Computed values

N-decorated O vacancy near the interface of amorphous HfO2 on amorphous InGaZn4O7, a-InGaZn4O7 side of interface 1, d = 1.8 Å | TASK (remark: one site in one model; a metastable level in HSE06; the glass itself may hold the carrier; includes a wider rearrangement of the stack; the same calculation in HSE06 missed its lab check) | +3/+2 trap level above the valence band edge of amorphous InGaZn4O7 1.40 eV
O-deficient site (V_O) with 2 H added, close to the a-Al2O3/a-InGaZn4O7 interface, a-Al2O3 side of interface 1, d = 5.2 Å | TASK (remark: one site in one model; one charge is only metastable; includes a wider rearrangement of the stack; the same calculation in HSE06 missed its lab check) | +2/+1 trap level above the valence band edge of amorphous InGaZn4O7 5.10 eV | +2/0 trap level above the valence band edge of amorphous InGaZn4O7 2.34 eV